First-principles data

Task: estimate the HSE06 hybrid DFT result for orthorhombic In5S5Br (space group Pmn2_1).
Answer: theoretical least direct gap 1.87 eV and theoretical band gap with spin-orbit coupling 1.75 eV

Task: estimate the HSE06 hybrid DFT result for Sr3As4S9 (space group Pna21).
Answer: theoretical least direct gap 2.45 eV and theoretical band gap with spin-orbit coupling 2.11 eV

Task: estimate the HSE06 hybrid DFT result for RbNaTlBi (space group R3m).
Answer: theoretical least direct gap 1.11 eV, theoretical band gap with spin-orbit coupling 0.07 eV and theoretical least direct gap with spin-orbit coupling 0.34 eV

Q: What does HSE06 hybrid DFT give for triclinic C9H8MnO8 (space group P-1)?
A: The theoretical least direct gap is 3.57 eV.

Q: What does HSE06 hybrid DFT give for rhombohedral SmTbN2 (space group R-3m) (remark: 4f levels left out)?
A: The theoretical least direct gap is 1.01 eV.

Task: estimate the HSE06 hybrid DFT result for GaRhF6 (space group R-3).
Answer: theoretical least direct gap 4.09 eV and theoretical band gap with spin-orbit coupling 4.06 eV

Task: estimate the HSE06 hybrid DFT result for monoclinic (N2H6)(H2PO4)2 (space group P2_1/c).
Answer: theoretical least direct gap 7.86 eV and theoretical band gap with spin-orbit coupling 7.83 eV

Q: What does GW (G₀W₀@r2SCAN) give for Ba2Ta2O7 (space group Cmcm)?
A: The theoretical least direct gap is 4.98 eV, the quasiparticle weight at valence top is 0.76, the quasiparticle weight at conduction bottom is 0.81, the theoretical band gap with spin-orbit coupling is 4.87 eV and the theoretical least direct gap with spin-orbit coupling is 4.90 eV.

Task: estimate the HSE06 hybrid DFT result for triclinic C22H26CdCl2N6O12 (space group P-1).
Answer: theoretical least direct gap 3.41 eV and theoretical band gap with spin-orbit coupling 3.37 eV

Q: What does HSE06 hybrid DFT give for triclinic C16H18ClN3O (space group P-1)?
A: The theoretical least direct gap is 3.25 eV and the theoretical band gap with spin-orbit coupling is 3.25 eV.

Q: What does HSE06 hybrid DFT give for Ga3HfBr7 (space group Cm)?
A: The theoretical least direct gap is 3.20 eV, the theoretical band gap with spin-orbit coupling is 3.03 eV and the theoretical least direct gap with spin-orbit coupling is 3.16 eV.

Task: estimate the HSE06 hybrid DFT result for monoclinic Sr2NiPtO6 (space group P2_1/c).
Answer: theoretical least direct gap 0.61 eV

Q: What does r2SCAN+rVV10 give for monoclinic C34H28N4 (space group C2/m)?
A: The theoretical least direct gap is 1.03 eV.

Task: estimate the r2SCAN+U result for CrTa2O5N (space group Pc).
Answer: theoretical least direct gap 2.33 eV and theoretical band gap with spin-orbit coupling 2.33 eV

Q: What does HSE06 hybrid DFT give for monoclinic NaTlRuCl6 (space group C2)?
A: The theoretical least direct gap is 1.64 eV.

Task: estimate the HSE06 hybrid DFT result for tetragonal LiBaNb2O6F (space group I-4m2).
Answer: theoretical least direct gap 4.13 eV and theoretical band gap with spin-orbit coupling 3.33 eV

Q: What does HSE06 hybrid DFT give for monoclinic Ca2AlOsO6 (space group P2_1/c)?
A: The theoretical least direct gap is 2.41 eV.

Task: estimate the HSE06 hybrid DFT result for rhombohedral NaSbTeS (space group R3m).
Answer: theoretical least direct gap 1.96 eV, theoretical band gap with spin-orbit coupling 1.36 eV and theoretical least direct gap with spin-orbit coupling 1.73 eV

Q: What does HSE06 hybrid DFT give for triclinic C7H3O2N2Cl (space group P-1)?
A: The theoretical least direct gap is 3.78 eV and the theoretical band gap with spin-orbit coupling is 3.73 eV.

Task: estimate the r2SCAN meta-GGA result for orthorhombic Sr2AlTiS5 (space group Cmc2_1).
Answer: theoretical least direct gap 0.69 eV

Q: What does HSE06 hybrid DFT give for triclinic C26H6F10N2 (space group P-1)?
A: The theoretical least direct gap is 3.53 eV and the theoretical band gap with spin-orbit coupling is 3.48 eV.

Task: estimate the HSE06 hybrid DFT result for monoclinic Rb2LiUS4 (space group P2/m).
Answer: theoretical least direct gap 2.34 eV

Q: What does HSE06 hybrid DFT give for triclinic C12H18O4 (space group P-1)?
A: The theoretical least direct gap is 6.51 eV and the theoretical band gap with spin-orbit coupling is 6.50 eV.

Q: What does r2SCAN+rVV10 give for MgCdSe2 (space group Pc)?
A: The theoretical least direct gap is 1.81 eV.

Q: What does HSE06 hybrid DFT give for monoclinic PdTeO3 (space group P2_1/m)?
A: The theoretical least direct gap is 2.47 eV, the theoretical band gap with spin-orbit coupling is 2.02 eV and the theoretical least direct gap with spin-orbit coupling is 2.43 eV.

Task: estimate the GW (G₀W₀@r2SCAN) result for cotunnite-type CaH2 (space group Pnma).
Answer: theoretical least direct gap 6.12 eV, quasiparticle weight at valence top 0.78 and quasiparticle weight at conduction bottom 0.81

Q: What does r2SCAN+U give for Na2SrMnV2O8 (space group P21/c)?
A: The theoretical least direct gap is 2.39 eV.

Task: estimate the r2SCAN+rVV10 result for C12H32Br2CuO10 (space group P-1).
Answer: theoretical least direct gap 1.88 eV

Task: estimate the HSE06 hybrid DFT result for rhombohedral KMnP3O9 (space group R3).
Answer: theoretical least direct gap 5.34 eV

Task: estimate the HSE06 hybrid DFT result for rhombohedral TlCmTe2 (space group R-3m).
Answer: theoretical least direct gap 1.10 eV and theoretical band gap with spin-orbit coupling 0.93 eV

Q: What does HSE06 hybrid DFT give for monoclinic Sr6Te5Se (space group C2/m)?
A: The theoretical least direct gap is 3.07 eV, the theoretical band gap with spin-orbit coupling is 2.21 eV and the theoretical least direct gap with spin-orbit coupling is 2.87 eV.

Q: What does r2SCAN+U give for NaFeMo2O8 (space group C2/c)?
A: The theoretical least direct gap is 2.81 eV.